| Crystal | System | Theory | Remark | log10 of the relative uptake rate on Ru(0001) versus AlN at 150 °C | log10 of the relative uptake rate on Ru(0001) versus AlN at 250 °C | log10 of the relative uptake rate on Ru(0001) versus AlN at 350 °C |
|---|---|---|---|---|---|---|
| clean Ru(0001) slab relative to AlN(0001) with NH3 on one quarter of the topmost Al atoms and NH2 on all the others | initial uptake of tricarbonyl(trimethylenemethane)ruthenium after the inhibitor acetic acid (100 Pa; a full layer wherever it stays), precursor pressure at the surface 10 Pa | transition-state theory on r2SCAN+rVV10 (no better than guessing on published processes) | this method missed its lab check on sticking probabilities; first steps on ideal surfaces, not a film's selectivity; this approach missed its lab check on selectivity; uptake on AlN may be too low; uptake on Ru(0001) is rough | -9.2 | -7.8 | -6.7 |